With Boltzmann equation in PET-MAD, on a structure that the potential relaxed and DFT didn't, we obtain for ZnGa2SiSb4 in I-42m (temperature: 300) a BTE-calculated κ_latt in the direction of easiest heat flow at 300 K (ML interatomic potential) of 30.51 W/m-K, a min. principal κ_L (300 K, BTE, MLIP) of 29.69 W/m-K, a ratio of maximum to minimum directional lattice thermal conductivity at 300 K from the Boltzmann transport equation with a machine learning interatomic potential of 1.03, an average lattice thermal conductivity without isotope scattering at 300 K from the Boltzmann transport equation with a machine-learned interatomic potential of 30.80 W/m-K, an avg. phonon linewidth/frequency (300 K, BTE, ML potential) of 0.55 % and a relative coherence contribution to the lattice thermal conductivity at 300 K (BTE, machine-learned potential) of 0.42 %.